ZnCu2B2O6 [#14] by r²SCAN -> electron DOS mass m_de 18 m0, conduction band effective density of states N_c at 300 K 1.9e+21 cm⁻³, E(next same-spin CB) − E(lowest CB) 0.00 eV, effective hole mass 5.6 m0, hole density-of-states effective mass 9.0 m0, valence band effective density of states N_v at 300 K 6.8e+20 cm⁻³
PtAcRbO3 [#12] by r²SCAN -> electron DOS mass m_de 1.9 m0, conduction band effective density of states N_c at 300 K 6.7e+19 cm⁻³, energy separation between the two lowest conduction bands 0.11 eV, effective hole mass 2.7 m0, hole density-of-states effective mass 6.7 m0, valence band effective density of states N_v at 300 K 4.4e+20 cm⁻³
WMnSrBaO6 [#216] by r2SCAN+U -> electron DOS mass m_de 4.4 m0, conduction band effective density of states N_c at 300 K 2.3e+20 cm⁻³, E(next same-spin CB) − E(lowest CB) 0.24 eV, effective hole mass 10 m0, hole density-of-states effective mass 16 m0, valence band effective density of states N_v at 300 K 1.7e+21 cm⁻³
V2O3 [#45] by r2SCAN+U -> electron DOS mass m_de 2.4 m0, conduction band effective density of states N_c at 300 K 9.2e+19 cm⁻³, E(next same-spin CB) − E(lowest CB) 0.17 eV, effective hole mass 28 m0, hole density-of-states effective mass 20 m0, valence band effective density of states N_v at 300 K 2.2e+21 cm⁻³